In$_{3}$Se$_{2}$ in No. 166
functional: r²SCAN, from the Fermi surface
mean plasma frequency: 2.82 eV

rutile TaO$_{2}$ in No. 136
functional: r²SCAN, from the Fermi surface
mean plasma frequency: 5.03 eV

K$_{5}$Bi$_{2}$As$_{2}$ in No. 12
functional: r²SCAN+rVV10, from the Fermi surface
mean plasma frequency: 1.18 eV

RuSb in No. 62
functional: r²SCAN, from the Fermi surface
mean plasma frequency: 3.76 eV